Calculated properties

* (101)-oriented alpha-cristobalite SiO₂ with 4.9 Q3 Si-OH surface sites per nm², band of the Si-O stretch of OH bonded to Si (the 3rd highest in wavenumber of 3 such; one mode per cell) at the reacting site after the step O-H* + Si(nPr)(OMe)3 → O-Si(OMe)3* + C3H8, simulation cell of 1.6 nm²: r2SCAN+rVV10 (remark: not checked against measurements; the product may have lower forms) infrared intensity (per cell, field normal to the surface) 21 km/mol